Calculated properties

formula & system & theory & remark & result \\
\hline
H-covered Ru(0001) (θ = 1 ML, fcc sites) & C atom (bonded to 2 H and 2 C; one of 2 alike) of intact adsorbed BuNH2, surface coverage 0.99 nm⁻² & r2SCAN ΔSCF on r2SCAN+rVV10 geometries & its lab check passed, but had no case like this; the hole is probably overscreened in this small cell & BE(C 1s) relative to the Fermi edge with single-line experimental calibration 284.82 eV \\
α-cristobalite SiO₂(101) surface with 4.9 Si-CH₃ groups per nm² & surface C atom (bonded to 3 H, and to C of the adsorbate; 1.8 Å above the adsorbate-free surface's top heavy atom) beside reacted acetylacetone (enol) (turned into C6H11O2 (with CH3 from the slab, on Si)), surface coverage 0.61 nm⁻² & HSE06 ΔSCF on r2SCAN+rVV10 geometries & its lab check passed, but had no case like this; other products may be lower & C 1s core ionization energy (relative to the vacuum level of the surface with no adsorbate, calibrated using one experimental peak) 289.56 eV \\
Mo(110)-(2×1) with 0.5 ML of O in threefold hollow sites & C atom (in CO; bonded to O, and to 2 Mo of the surface) of reacted tricarbonyl(1,3-cyclohexadiene)ruthenium (split into C8H8O2Ru (on Mo and O) and CO (on Mo)), surface coverage 0.89 nm⁻² & RPBE ΔSCF on r2SCAN+rVV10 geometries & its lab check passed, but had no case like this; other products may be lower & BE(C 1s) relative to the Fermi edge with single-line experimental calibration 285.17 eV \\
Ir(111), with a quarter layer of O in fcc hollows (2×2) & C atom (bonded to 3 H and N; C-N 1.45 Å; one of 2 alike) of intact adsorbed Ta(NMe2)5, coverage 0.98 per nm² & RPBE ΔSCF on r2SCAN+rVV10 geometries & its lab check passed, but had no case like this; at best metastable, as a reacted form is lower & BE(C 1s) relative to the Fermi edge with single-line experimental calibration 284.85 eV \\
OH-terminated m-HfO₂(1̄11) (terminal OH: 2.3 nm⁻², bridging OH: 2.3 nm⁻²) & C atom (bonded to 2 O and C, and to O of the surface) of intact adsorbed CF3COOH, surface coverage 0.76 nm⁻² & PBEsol ΔSCF on r2SCAN+rVV10 geometries & its lab check passed, but had no case like this; at best metastable, as a reacted form is lower; a bond of the surface opens & C 1s core ionization energy (relative to the vacuum level of the surface with no adsorbate, calibrated using one experimental peak) 294.37 eV \\
Si(100)-(2×1), with one Cl on each dimer atom & C atom (in C3H6O2; bonded to 2 H and 2 C) of reacted EtCOOH (inserted into a surface Si-Si bond), coverage 0.85 per nm² & HSE06 ΔSCF on r2SCAN+rVV10 geometries & other products may be lower & C 1s core ionization energy (relative to the vacuum level of the surface with no adsorbate, calibrated using one experimental peak) 290.24 eV \\